First-principles data

formula  functional  VBO (film − the substrate) [eV]  CBO (film − the substrate) [eV]
BaGeO₃ (001) on SrBi₂O₄ (100)  r²SCAN+rVV10 with HSE06 band edges  -1.24  0.729
cubic GaN (111)A on InGaO₃ (0001), fit 2  r²SCAN+rVV10 with HSE06 band edges  0.349  0.0555
HfS₂ (0001) on cubic ZnS (110), fit 3  r²SCAN+rVV10 with HSE06 band edges  -0.178  -1.74
InGaO₃ (101̄0) on MoSe₂ (0001), fit 2  r²SCAN+rVV10 with HSE06 band edges  -1.43  0.463